Nb$_{2}$Ir$_{2}$GaBi in #122 by DFT-r2SCAN → distance to the next valence band 0.00 eV
CsAuC$_{2}$ in #123 by DFT-r2SCAN → distance to the next valence band 0.00 eV
(H$_{3}$O)(H$_{2}$)Cl·2H$_{2}$O in #9 by r2SCAN+rVV10 → distance to the next valence band 0.00 eV
CaSi(BO$_{3}$)$_{2}$ in #148 by DFT-r2SCAN → distance to the next valence band 0.00 eV
Cd$_{2}$Nb$_{2}$O$_{7}$ (cadmium niobate) in #46 by DFT-r2SCAN → distance to the next valence band 0.00 eV
LiCdScBr$_{6}$ in #163 by r2SCAN+rVV10 → distance to the next valence band 0.02 eV
Nd$_{2}$O$_{2}$Te (neodymium oxytelluride) in #139 by DFT-r2SCAN → distance to the next valence band 0.91 eV
Zr(AsO$_{4}$)F in #12 by DFT-r2SCAN → distance to the next valence band 0.03 eV